bismuth(III) bromide (BiBr3) (No. 12), tin at the bismuth position (Sn_Bi), 1 in 8; r²SCAN+D3(BJ); total spin magnetic moment of the cell: 0.999 μ_B; largest atomic spin magnetic moment: 0.279 μ_B
GeSSe (P3m1); PBE+D3(BJ); a: 3.507 Å; c-axis length: 11.65 Å
VTiO4 (No. 65), (100) surface plane, 9.7 Å film; PBEsol; work function: 5.93 eV
Ga3AlAu2 (No. 224); MACE-MPA-0 (machine-learned potential); E_f: -0.28 eV atom⁻¹